DFT results

PBEsol+D3 run on In2Al5P3As4 in P1, neutral v_In (next to 1 As and 3 P), supercell size: 42 atoms finished: total spin moment ms of the cell = 0.947 μ_B, max. atomic spin moment ms = 0.198 μ_B
r²SCAN+rVV10 run on ordered MgAl1.5Ga0.5O4 in Cm, neutral v_Al (4-fold site), supercell size: 56 atoms finished: total spin moment ms of the cell = 3 μ_B, max. atomic spin moment ms = 0.644 μ_B
HSE06 run on ordered Sr0.75Ca0.25FeO3 in P4/mmm, neutral v_O (site 2 of 3), supercell size: 40 atoms (remark: doubtful) finished: total spin moment ms of the cell = 34 μ_B
PBEsol run on CaRuO4 in I41, neutral O_i, supercell size: 24 atoms finished: total spin moment ms of the cell = 0.013 μ_B, max. atomic spin moment ms = 0.731 μ_B
LDA run on ordered Mg0.75Hg0.25S in Cmmm, As_S (next to 2 Hg and 4 Mg), sublattice concentration 1/16 (remark: doubtful) finished: total spin moment ms of the cell = 0.149 μ_B, max. atomic spin moment ms = 0.053 μ_B
PBEsol run on ZrTeS4, Br_S (next to 2 Te and 1 Zr) in a sheet, sublattice concentration 1/48 finished: total spin moment ms of the cell = 0.999 μ_B, max. atomic spin moment ms = 0.098 μ_B
WC run on Cd5HgSe6 in Cm, Cu_Cd (site 4 of 5), sublattice concentration 1/15 (remark: doubtful) finished: total spin moment ms of the cell = 0.000 μ_B, max. atomic spin moment ms = 0.000 μ_B
rVV10 run on CrSeI in P21/m, Sb_Se, sublattice concentration 1/8 finished: total spin moment ms of the cell = 23 μ_B, max. atomic spin moment ms = 2.973 μ_B
PBEsol+SOC run on CaCuAs in P31m, Co_Cu, sublattice concentration 1/9 finished: total spin moment ms of the cell = 1.995 μ_B, max. atomic spin moment ms = 1.563 μ_B, max. abs. orbital moment on a single atom = 0.184 μ_B
HSE06 run on RbKSc2S4 in P-6m2, neutral S vacancy (site 2 of 2), 32-atom cell finished: total spin moment ms of the cell = 0.000 μ_B, max. atomic spin moment ms = 0.000 μ_B
PBEsol run on GdSF in P4/nmm, neutral Li interstitial, 24-atom cell (remark: doubtful) finished: total spin moment ms of the cell = 55.22 μ_B, max. atomic spin moment ms = 6.833 μ_B
HSE06 run on MnVSe3 in Pm, neutral Va_Mn, supercell size: 30 atoms (remark: doubtful: the cells may be in different spin or electronic states, so their differences needn't come from the stated change) finished: total spin moment ms of the cell = 3.213 μ_B
rev-vdW-DF2 run on Rb2KRhCl6 in P-3m1, Te_Cl, sublattice concentration 1/18 finished: total spin moment ms of the cell = 1 μ_B, max. atomic spin moment ms = 0.387 μ_B
HSE06 run on UScS3 in Cmcm, Mn substituting for Sc, 1 in 6 finished: total spin moment ms of the cell = 21.49 μ_B, max. atomic spin moment ms = 4.220 μ_B
r2SCAN run on Ba2BiTaO6 in R-3, Co substituting for Bi, 1 in 4 (remark: doubtful: the moment doesn't fit the electron count, so bands are partly filled on this k-mesh) finished: total spin moment ms of the cell = 3.407 μ_B, max. atomic spin moment ms = 2.771 μ_B
PBEsol run on calcium orthogermanate in Fddd, Ga_Ge, sublattice concentration 1/6 finished: total spin moment ms of the cell = 0.999 μ_B, max. atomic spin moment ms = 0.141 μ_B